{"compound": "CaIn₂Te₄", "space_group": "R3̄m", "method": "r2SCAN+rVV10", "E_form [eV/atom]": -0.81}
{"compound": "SrPo₆Te₂", "space_group": "P4/nmm", "method": "DFT (PBEsol)", "E_form [eV/atom]": -0.35}
{"compound": "CaMg₂SbN", "space_group": "P4/mmm", "method": "r2SCAN meta-GGA", "E_form [eV/atom]": -0.91}
{"compound": "CsNa₂Cu₃As₂", "space_group": "R3̄m", "method": "r2SCAN+rVV10", "E_form [eV/atom]": -0.37}
{"compound": "CaNiOsSi₂", "space_group": "I4̄m2", "method": "r2SCAN+rVV10", "E_form [eV/atom]": -0.64}
{"compound": "NaScIrH₆", "space_group": "F4̄3m", "method": "DFT (PBEsol)", "E_form [eV/atom]": -0.46}
{"compound": "Ni₂CuBe", "space_group": "Fm3̄m", "method": "r2SCAN meta-GGA", "E_form [eV/atom]": -0.12}
{"compound": "layered LiRhO₂", "method": "r2SCAN meta-GGA", "E_form [eV/atom]": -1.43}
{"compound": "CsK2As7P4", "space_group": "P21/c", "method": "r2SCAN+rVV10", "E_form [eV/atom]": -0.33}
{"compound": "D023 titanium trialuminide", "space_group": "I4/mmm", "method": "r2SCAN meta-GGA", "E_form [eV/atom]": -0.44, "experimental value": "TiAl3 (DO22, I4/mmm): formation enthalpy = -146.4 kJ/mol (298 K)"}
{"compound": "Ga3Sb2H3", "space_group": "P21", "method": "r2SCAN+D4", "E_form [eV/atom]": 0.01}
{"compound": "AlS", "space_group": "P-3m1", "method": "r2SCAN+rVV10", "E_form [eV/atom]": -1.00}
{"compound": "InSnO₂", "space_group": "I4/mmm", "method": "r2SCAN meta-GGA", "E_form [eV/atom]": -1.46}
{"compound": "BiInSe₃", "space_group": "R3̄m", "system": "spin-unpolarized", "method": "HSE06+D3", "E_form [eV/atom]": -0.52}
{"compound": "NaTlTe₂", "space_group": "P6̄m2", "method": "r2SCAN+rVV10", "E_form [eV/atom]": -0.51}
{"compound": "LiMnAs", "space_group": "P4/nmm", "method": "r2SCAN meta-GGA", "E_form [eV/atom]": -0.71}
{"compound": "MgCu₄P₂", "space_group": "R3̄m", "method": "r2SCAN meta-GGA", "E_form [eV/atom]": -0.21}
{"compound": "potassium trichloride (KCl₃)", "space_group": "Pa3̄", "method": "r2SCAN+rVV10", "E_form [eV/atom]": -1.27}
{"compound": "K3P4F3", "space_group": "P2/m", "method": "r2SCAN+rVV10", "E_form [eV/atom]": -1.72}
{"compound": "Cr3Si-type Nb₃Sb", "method": "r2SCAN meta-GGA", "E_form [eV/atom]": -0.36}
{"compound": "KNaO", "space_group": "P6̄2m", "method": "r2SCAN meta-GGA", "E_form [eV/atom]": -1.20}
{"compound": "Rb₂Hg₃Sn₂F₁₂", "space_group": "C2/m", "method": "r2SCAN+rVV10", "E_form [eV/atom]": -2.45}
{"compound": "Pb₃ZrO₆", "space_group": "R3", "method": "r2SCAN meta-GGA", "E_form [eV/atom]": -1.88}
{"compound": "ordered Na₀.₅Li₀.₅CuTe", "space_group": "P2₁/m", "method": "HSE06 hybrid DFT", "E_form [eV/atom]": -0.65}